a-Hf2Si2O5N2, reaction Si-N + NH3 → Si-NH2 + H-N of one molecule with one Si-N bond, at one 1.78 Å bond picked for a low transition state and for a low product, with the attacked Si bonded to 3 O and 1 N, and the leaving N to 3 Si at angles of 116° and 120° to the bond; r²SCAN+rVV10 (remark: a learned potential made the glass; rough, as the saddle's unstable mode wasn't resolved); zero-point energy (ZPE) contribution to the transition state energy, referenced to the isolated molecule and the empty glass: 0.16 eV
clean Mo(110) surface, reaction AlMe3 → AlMe2* + Me* (AlMe3 = trimethylaluminium), 1.12 nm² cell; RPBE//r²SCAN+rVV10 (remark: r2SCAN+rVV10 missed its lab check on barriers; a lower path may exist); ΔETS (vs. separated reactants): -0.63 eV
O vacancy near the amorphous Al2O3/amorphous In3GaZn2O8 interface, 1.7 Å into the amorphous In3GaZn2O8 from interface 2, total charge 0, reaction: the O vacancy + H2 → 2 H on its cations; r²SCAN+rVV10 (remark: one path at one site in one model; an end point may not be fully relaxed; not checked against measurements); forward barrier height: 1.14 eV; reverse barrier: 1.13 eV; reaction energy (negative = exothermic): 0.00 eV
C (Fd-3m), Cl on C's site, charge +2, spin 1/2, about C3v symmetry, nucleus: C with 4 C at 1.52 to 1.55 Å, 2.28 Å from the atom with the most spin, mean of 3 alike; PBEsol on HSE06 geometries; isotropic HFCC for ¹³C: 25.0 MHz; axial component b of the carbon-13 hyperfine tensor (A∥ = a + 2b): 2.90 MHz; integrated spin magnetization in the atom's Voronoi volume: 0.026 electrons